Computed values

GGA-PBEsol predicts that titanium monosilicide (TiSi) [Cmmm] has a density of states within about 0.2 eV of the Fermi level of 0.565 states/eV per atom.

GGA-PBE predicts that Nb₂HfPb₃O₉ [Cmmm] (in the Pb₃HfTi₂O₉ lattice) has a density of states within about 0.4 eV of the Fermi level of 0.280 states/eV per atom.

GGA-PBEsol gives a two-dimensional crystal of PtTaS₃Se (biaxial in-plane strain ε = +2%) a density of states within about 0.2 eV of the Fermi level of 0.636 states/eV per atom, an energy relative to the unstrained cell of 6.577 meV/atom and a mean in-plane stress, positive in tension of 1.689 N/m.

GGA-PBE predicts that MoCuKN₂ [P4̄m2] has a density of 4.508 g/cm³, a mean distance to the nearest neighbour of 2.215 Å, a lattice constant a of 3.643 Å, a lattice constant c of 6.288 Å and a mean distance from the Mo site to its 4 nearest neighbours of 2.056 Å.

GGA-PBE gives Cu2Ag5In3 [Pm] (+3% biaxial strain in the (001) plane) a volume of 20 Å³/atom.

PET-MAD-S 1.6 (machine-learned potential) predicts that palladium ditelluride (PdTe₂) [Pbca] (remark: doubtful: it includes the strain energy of another functional's geometry) has a formation energy of -0.3 eV/atom. Experimentally, PdTe2 (P-3m1) has a formation enthalpy of -75.75 kJ/mol (298.15 K, solution calorimetry).

MACE-MPA-0 (machine-learned potential) predicts that Nb₂SnBaO₆ [P4/mmm] has a shear modulus (Hill average) of 49.25 GPa, a Young's modulus (Hill average) of 135.1 GPa, an elastic constant C11 of 298.4 GPa, an elastic constant C12 of 116.1 GPa, an elastic constant C13 of 120.0 GPa and an elastic constant C33 of 267.6 GPa.

WC predicts that Zn₂CdMgO₄ [Pm] (+4.5% shear, axes [100] and [010]) has a mean electron effective mass of 0.16 m_e.

SevenNet-0 (machine-learned potential) gives Nb₂ZrBa₃O₉ [Cmmm] a shear modulus (Hill average) of 73.59 GPa, a Young's modulus (Hill average) of 190.6 GPa, a Poisson's ratio (Hill average) of 0.295, a longitudinal speed of sound in a polycrystal of 6.346 km/s, a transverse speed of sound in a polycrystal of 3.424 km/s and an elastic Debye temperature of 464.6 K.

PBE+D3 predicts that Zn₂Cd₂S₃Se [Pmm2] has a mean electron effective mass of 0.14 m_e.

GGA-PBE gives γ′-Fe₄C (under biaxial strain of +3% in the (001) plane, other dimensions fixed) a net magnetic moment of 1.7 μB/atom.

PET-MAD-S 1.6 (machine-learned potential) predicts that HgCd₂Mg₂Se₅ [R3m] has a formation energy of -0.9 eV/atom.

GGA-PBE gives cubic perovskite caesium tin iodide a shear modulus (Hill average) of 7.63 GPa, a Young's modulus (Hill average) of 19.60 GPa, an elastic constant C11 of 35.67 GPa, an elastic constant C12 of 4.91 GPa and an elastic constant C44 of 4.57 GPa.

GGA-PBEsol gives AlW [Cmm2] a density of states within about 0.2 eV of the Fermi level of 0.499 states/eV per atom.

GGA-PBEsol gives a sheet of InBiPBr (+1% biaxial strain in its plane) a lowest optical phonon at the zone centre (negative if imaginary) of 61.03 cm⁻¹.

r²SCAN gives InGaSe2Te [Cm] (remark: doubtful: it includes the strain energy of another functional's geometry) a formation energy of -0.5 eV/atom.

rSCAN gives Bi₂Sn₂Ni₃ [Cm] (remark: doubtful: it includes the strain energy of another functional's geometry) a formation energy of 0.0 eV/atom.

GGA-PBEsol predicts that cubic barium zirconium oxide (+2% equibiaxial strain in (111)) has an energy relative to the unstrained cell of 10.75 meV/atom and a mean in-plane stress, positive in tension of 5.833 GPa.

GGA-PBEsol gives HfRuMoN3 [I4mm] (at 4 GPa) a change in volume of -1.634 %.

GGA-PBEsol predicts that As₃Se₂S [P3̄m1] (at a pressure of 20 GPa) has a change in volume of -18.44 %.

WC predicts that Ti3AlGe [Pm-3m] has a volume of 20 Å³/atom.

LDA predicts that In₂Sc₃N₅ [I4/mmm] (+2.25% strain along the [001] axis, no transverse cell relaxation) has a calculated band gap of 0.4 eV.

GFN1-xTB (tight binding) gives GeSi₃C₄ [P3m1] a shear modulus (Hill average) of 127.8 GPa, a Young's modulus (Hill average) of 314.4 GPa, an elastic constant C11 of 380.3 GPa, an elastic constant C12 of 118.8 GPa and an elastic constant C13 of 81.28 GPa.

GGA-PBE gives chalcopyrite CGSe (under biaxial strain of +1.5% in the (001) plane, other dimensions fixed) a mean distance to the nearest neighbour of 2.466 Å, a shortest distance from Se to its first shell of neighbours of 2.457 Å and a longest distance from Se to its first shell of neighbours of 2.493 Å.

GGA-PBE gives Sn₂AuNi₅ [Amm2] (remark: doubtful: it includes the strain energy of another functional's geometry) a formation energy of -0.1 eV/atom.

GGA-PBE predicts that Sn₂BiNaO₆ [P4mm] has a mean electron effective mass of 0.26 m_e.

HSE06@PBE gives wurtzite zinc monosulfide a calculated band gap of 3.2 eV. In experiments on it, the band gap is 3.91 eV (2H, 2 K, gap at Gamma).

LDA gives NbReSn2S8 [Pmm2] a calculated band gap of 0.0 eV.

rVV10 predicts that ZrHf₆C₇ [R3̄m] (remark: doubtful: it includes the strain energy of another functional's geometry) has a formation energy of -1.0 eV/atom.

GGA-PBE predicts that AlGa₂Mn [Fm3̄m] (remark: not the ground state) has a density of states within about 0.2 eV of the Fermi level of 0.575 states/eV per atom, a mean Fermi velocity of 6.291 10⁵ m/s, a spin polarisation near the Fermi level of -40.99 % and a largest spin moment on one atom of 3.577 μB.

PET-OMAD-S (machine-learned potential) predicts that Si₃Ge₇ [R3m] has a formation energy of 0.0 eV/atom.

GGA-PBEsol predicts that ZnPt₂Se₃ [P3̄m1] has a density of states within about 0.4 eV of the Fermi level of 0.156 states/eV per atom.